{"formula": "methylated a-SiO2 slab modeling SiOCH, bearing 2.8 Si-CH3 groups and 1.4 OH groups per nm²", "case": "H2 adsorbed on a full inhibitor layer of bis(dimethylamino)dimethylsilane (bound by SiMe2(NMe2)2 + H* → SiC4H12N* + C2H7N; 0.7 per nm²), 1.45 nm² cell, gas at 10 Pa", "xc": "transition-state theory on r2SCAN+rVV10", "remark": "this method missed its lab check on layers' densities and losses; one patch of a glass that a learned potential made; the slab may have a lower form", "log10 θeq of the intact molecule at 250 °C, neglecting reactions": -7.7}